NbW (space group Cmmm), +1.5% uniaxial strain along [010]
functional: DFT (PBEsol)
density of states within about 0.2 eV of the Fermi level: 0.615 states/eV per atom
mean Fermi velocity: 7.645 10⁵ m/s
energy relative to the unstrained cell: 2.041 meV/atom
uniaxial stress, positive in tension: 2.700 GPa

HfTe₂, ultrathin sheet
functional: DFT-LDA
density of states within about 0.2 eV of the Fermi level: 0.309 states/eV per atom